Simulation summary

When N incorporated on the O sublattice (N_O) (site 1 of 3) in FeSeO₄ [Pmn2₁] (6.25% N doping) is calculated with r2SCAN meta-GGA (remark: not the ground state), the net spin moment of the cell is 17 μB and the largest spin moment on one atom is 3.744 μB.

We ran DFT (PBEsol) on Sb incorporated on the S sublattice (Sb_S) (next to 3 Cd and 1 Mg) in MgCdSSe [P3m1] (1 of 8 replaced) (remark: doubtful: the moment doesn't fit the electron count, so bands are partly filled on this k-mesh) and found that its net spin moment of the cell is 0.556 μB and its largest spin moment on one atom is 0.167 μB.

We ran HSE06 hybrid DFT on Cu incorporated on the Co sublattice (Cu_Co) in Sr₂CoO₂Cl₂ [I4/mmm] (1 of 5 replaced) (remark: doubtful) and found that its net spin moment of the cell is 11 μB and its largest spin moment on one atom is 2.666 μB.

When a neutral Se vacancy (site 3 of 3) in Pb8S5Se3 [Pm] (32-atom cell) is calculated with DFT (PBEsol) (remark: doubtful), the net spin moment of the cell is 0.208 μB and the largest spin moment on one atom is 0.023 μB.

We ran MS1 on a neutral K vacancy (8-fold site) in K2NaBP2 [C2/m] (36-atom cell) (remark: doubtful: the moment doesn't fit the electron count, so bands are partly filled on this k-mesh) and found that its net spin moment of the cell is 0.720 μB and its largest spin moment on one atom is 0.077 μB.

When Rh incorporated on the Ge sublattice (Rh_Ge) (site 1 of 3) in triclinic CaGe₂O₅ (1 of 8 replaced) is calculated with DFT (PBEsol), the net spin moment of the cell is 1 μB and the largest spin moment on one atom is 0.454 μB.

When a neutral vacant Cu site (Va_Cu) in KH₃Cu₂Se₂O₁₀ [C2/m] (36 atoms per supercell) is calculated with r2SCAN+D3(BJ), the net spin moment of the cell is 1 μB and the largest spin moment on one atom is 0.759 μB.

When Os incorporated on the Fe sublattice (Os_Fe) in K₃NaFe₂O₈ [P3̄m1] (1 of 4 replaced) is calculated with r2SCAN meta-GGA, the net spin moment of the cell is 7.999 μB and the largest spin moment on one atom is 1.390 μB.

When a neutral vacant La site (Va_La) in SrLaCoH₆ [F4̄3m] (36 atoms per supercell) is calculated with HSEsol (remark: doubtful), the net spin moment of the cell is 5 μB.

When C substituting for S (site 4 of 5) in ZnS [Cm] (1 in 20) is calculated with DFT (PBEsol) (remark: doubtful: the moment doesn't fit the electron count, so bands are partly filled on this k-mesh), the net spin moment of the cell is 1.556 μB and the largest spin moment on one atom is 0.513 μB.

When S incorporated on the O sublattice (S_O) (site 1 of 7) in PbFe₂P₄O₁₄ [P1̄] (1 of 28 replaced) is calculated with r2SCAN meta-GGA (remark: not the ground state), the net spin moment of the cell is 20 μB and the largest spin moment on one atom is 4.120 μB.

We ran r2SCAN meta-GGA on neutral Ca on the Lu site (Ca_Lu) in CaLu₂O₄ [Fd3̄m] (28 atoms per supercell) and found that its net spin moment of the cell is 1 μB and its largest spin moment on one atom is 0.087 μB.

When a neutral vacant Ga site (Va_Ga) (next to 4 As) in InGa₂N₂As [P3m1] (48 atoms per supercell) is calculated with DFT-LDA (remark: doubtful), the net spin moment of the cell is 0.332 μB and the largest spin moment on one atom is 0.033 μB.

When a neutral vacant In site (Va_In) (site 2 of 2) in ScInO₃ [R3] (40 atoms per supercell) is calculated with r2SCAN+rVV10, the net spin moment of the cell is 3 μB and the largest spin moment on one atom is 0.750 μB.

We ran r2SCAN+D3(BJ) on a neutral vacant Al site (Va_Al) (next to 2 As and 2 P) in Al₂B₄PAs₅ [Cm] (36 atoms per supercell) (remark: doubtful) and found that its net spin moment of the cell is 0.333 μB and its largest spin moment on one atom is 0.059 μB.

We ran DFT (PBEsol) on a neutral vacant Zn site (Va_Zn) in MgZnAl₄O₈ [R3m] (56 atoms per supercell) and found that its net spin moment of the cell is 2.001 μB and its largest spin moment on one atom is 0.186 μB.